Computed values

Formula	Case	Functional	Remark	Isotropic HFCC for lanthanum-139 [MHz]	Anisotropic ¹³⁹La hyperfine coupling constant b (A∥ = a + 2b) [MHz]
A-La₂O₃	vacancy–Ge defect pair (VLa–GeLa), charge -1, spin 1/2, about C1 symmetry, nucleus: La with 7 O at 2.33 to 2.73 Å, 2.59 Å from the atom with the most spin	DD-PBE0 on HSE06 geometries	this charge is never the stable one; the isotropic part lacks core polarization	5.45	24.7